DFT results

When grain-boundary Cu in bcc Mo, S3 (112)[1-10] symmetric tilt boundary (most favorable segregation site, 1 solute per 0.73 nm²) is calculated with DFT-r2SCAN, the d_min(Cu-Mo) at the Cu solute is 2.67 Å, the Q_Bader(Cu solute) is -0.41 e and the V_Voronoi of the Cu solute is 15.6 Å3.